Task: estimate the r²SCAN result for a neutral Vac_W center in cubic HfWZn4 (No. 216) (simulation box of 24 atoms) (remark: doubtful: the average over energy may be far from the value at the Fermi level itself, and can even change the other way).
Answer: DOS within ~0.4 eV of EF 0.486 states/eV per atom

Task: estimate the LDA result for a Ni_V center (12-fold site) in tetragonal V3B2 (No. 127) (dopant: Ni, 8.33%).
Answer: DOS within ~0.4 eV of EF 0.520 states/eV per atom

Q: What does TASK give for a neutral Ir_Zr center in tetragonal ZrIr5P (No. 123) (simulation box of 28 atoms)?
A: The DOS within ~0.4 eV of EF is 0.557 states/eV per atom.

Task: estimate the HSE06 result for a neutral Vac_Ge center (site 1 of 3) in tetragonal Sr2Rh3PdGe4 (No. 115) (simulation box of 30 atoms).
Answer: DOS within ~0.4 eV of EF 0.497 states/eV per atom

Task: estimate the r²SCAN result for tetragonal La6YS8 (No. 139).
Answer: DOS within ~0.4 eV of EF 0.449 states/eV per atom

Task: estimate the rVV10 result for a Bi_Se center (site 3 of 3) in monoclinic ZrSe3 (zirconium triselenide) (No. 11) (dopant: Bi, 8.33%).
Answer: DOS within ~0.4 eV of EF 0.335 states/eV per atom

Q: What does LDA give for tetragonal Zr3In2Al (No. 123)?
A: The DOS within ~0.4 eV of EF is 0.710 states/eV per atom.

Task: estimate the HISS result for a Mn_Ti center in cubic TiNi7 (No. 225) (1-in-4 replacement) (remark: doubtful: the cells may be in different spin or electronic states, so their differences needn't come from the stated change).
Answer: DOS within ~0.4 eV of EF 0.201 states/eV per atom, spin polarization near the Fermi level -5.68 % and net spin magnetisation per cell 21.31 μB